First-principles data

Compound	Space group	Method	Result
KCuF5	P21	DFT (r2SCAN)	largest atomic moment 0.48 μB; magnetisation 0.00 T; lead of parallel spins over the best other order -2 meV per magnetic atom
Cl6Cs2MnPd	Cmcm	r²SCAN+U+rVV10	largest atomic moment 4.41 μB; magnetisation 0.00 T; lead of parallel spins over the best other order -80 meV per magnetic atom
AgCl6MoPd	C2/m	r²SCAN+U+rVV10	largest atomic moment 2.15 μB; magnetisation 0.00 T; lead of parallel spins over the best other order -70 meV per magnetic atom
Rb2KVCl5	P4/mmm	r²SCAN+rVV10	largest atomic moment 2.41 μB; magnetisation 0.00 T; lead of parallel spins over the best other order -60 meV per magnetic atom
Cs4Ni3PdO8	Amm2	DFT (r2SCAN)	largest atomic moment 0.70 μB
Ba4Fe3TiO12	Cm	DFT (r2SCAN)	largest atomic moment 3.72 μB; magnetisation 0.00 T; lead of parallel spins over the best other order -83 meV per magnetic atom
CFGd3Se2	P6_3/mmc	DFT-PBE	largest atomic moment 6.89 μB; magnetisation 0.57 T; lead of parallel spins over the best other order -3 meV per magnetic atom
Mg2MnO6W	R3	r²SCAN+U	largest atomic moment 4.09 μB; magnetisation 0.00 T; lead of parallel spins over the best other order -3 meV per magnetic atom